Simulation summary

Compound  Case  Theory  Remark  Result
a 5-atom Ir cluster on bare TiN(100)  lowest form found, unreacted with the surface  r2SCAN+rVV10  this method missed its lab check; a larger cell may hold a lower, longer shape  binding energy per atom against isolated adatoms (positive if bound) 1.14 eV; energy to detach one atom as an isolated adatom 1.37 eV; energy per atom relative to the bulk metal 1.77 eV; binding energy per atom against free atoms (positive if bound) 5.81 eV; energy to split into adsorbed clusters of 3 and 2 atoms 2.29 eV
a 2-atom Rh cluster on bare TaC(100)  lowest form found, unreacted with the surface  RPBE  the same calculation in r2SCAN+rVV10 missed its lab check  binding energy per atom against isolated adatoms (positive if bound) 0.23 eV; energy to detach one atom as an isolated adatom 0.45 eV; energy per atom relative to the bulk metal 0.53 eV; binding energy per atom against free atoms (positive if bound) 4.46 eV
Al_6 on clean InP(110)  lowest form found, unreacted with the surface  PBEsol  the same calculation in r2SCAN+rVV10 missed its lab check; may include a change of the surface itself; rests on an intact structure that is metastable against reacting with the surface; the flat form isn't level  binding energy per atom against isolated adatoms (positive if bound) 0.51 eV; energy to detach one atom as an isolated adatom 0.85 eV; energy per atom relative to the bulk metal 0.61 eV; binding energy per atom against free atoms (positive if bound) 3.20 eV; energy to split into adsorbed clusters of 4 and 2 atoms 1.08 eV; energy to split into adsorbed clusters of 3 and 3 atoms 1.25 eV
graphene with an adsorbed Sn_5 cluster  lowest form found, unreacted with the surface  r2SCAN+rVV10  this method missed its lab check  binding energy per atom against isolated adatoms (positive if bound) 2.13 eV; energy to detach one atom as an isolated adatom 2.67 eV; binding energy per atom against free atoms (positive if bound) 2.59 eV; energy to split into adsorbed clusters of 3 and 2 atoms 3.89 eV
2-atom Cu cluster on bare bixbyite In2O3(111)  lowest form found, unreacted with the surface  HSE06+D3(BJ)//r2SCAN+rVV10  the same calculation in r2SCAN+rVV10 missed its lab check; rests on an intact structure that is metastable against reacting with the surface  binding energy per atom against isolated adatoms (positive if bound) -0.04 eV; energy to detach one atom as an isolated adatom -0.07 eV; binding energy per atom against free atoms (positive if bound) 2.27 eV
Fe2 cluster on H-terminated Si(111) (one H per top Si atom)  lowest form found, including any reaction with the surface  HSE06+D3(BJ)//r2SCAN+rVV10  the same calculation in r2SCAN+rVV10 missed its lab check; it reacts with the surface, and a lower structure may well be missing  binding energy per atom against isolated adatoms (positive if bound) 0.18 eV; binding energy per atom against free atoms (positive if bound) 1.59 eV
a 2-atom Ti cluster on α-cristobalite SiO2(101) with 4.9 F per nm²  lowest form found, unreacted with the surface  PBEsol  the same calculation in r2SCAN+rVV10 missed its lab check; rests on an intact structure that is metastable against reacting with the surface; a cluster changed between flat and heaped in this method; the flat form isn't level  binding energy per atom against isolated adatoms (positive if bound) 2.43 eV; energy to detach one atom as an isolated adatom 4.85 eV; energy per atom relative to the bulk metal 3.16 eV; binding energy per atom against free atoms (positive if bound) 2.66 eV
6-atom Fe nucleus on a Ru(0001) substrate  lowest form found, unreacted with the surface  r2SCAN+rVV10  this method missed its lab check; its magnetic state differs between methods  binding energy per atom against isolated adatoms (positive if bound) 0.19 eV; energy per atom relative to the bulk metal 0.33 eV; binding energy per atom against free atoms (positive if bound) 4.56 eV; energy to split into adsorbed clusters of 3 and 3 atoms 0.48 eV
clean m-HfO2(-111) surface with an adsorbed Ni_5 cluster  lowest form found, unreacted with the surface  PBEsol  the same calculation in r2SCAN+rVV10 missed its lab check; rests on an intact structure that is metastable against reacting with the surface  binding energy per atom against isolated adatoms (positive if bound) 1.51 eV; energy to detach one atom as an isolated adatom 2.20 eV
a 5-atom Sb cluster on bare tetragonal W2N(001), of the β-Mo2N type  lowest form found, unreacted with the surface  r2SCAN+rVV10  this method missed its lab check; the slab's magnetism may be an artefact; the surface is metastable, as it has a lower form  binding energy per atom against isolated adatoms (positive if bound) -0.62 eV; energy to detach one atom as an isolated adatom -0.42 eV; binding energy per atom against free atoms (positive if bound) 4.49 eV; energy to split into adsorbed clusters of 3 and 2 atoms 1.66 eV
supported Rh_2 cluster on bare α-MoO3(010)  lowest form found, unreacted with the surface  rev-vdW-DF2  the same calculation in r2SCAN+rVV10 missed its lab check  binding energy per atom against isolated adatoms (positive if bound) 0.29 eV; energy to detach one atom as an isolated adatom 0.58 eV; energy per atom relative to the bulk metal 2.06 eV; binding energy per atom against free atoms (positive if bound) 4.05 eV
2-atom Ru nucleus on a Ta(110) substrate  lowest form found, unreacted with the surface  PBEsol  the same calculation in r2SCAN+rVV10 missed its lab check  binding energy per atom against isolated adatoms (positive if bound) -0.10 eV; energy to detach one atom as an isolated adatom -0.20 eV; energy per atom relative to the bulk metal 0.14 eV; binding energy per atom against free atoms (positive if bound) 7.63 eV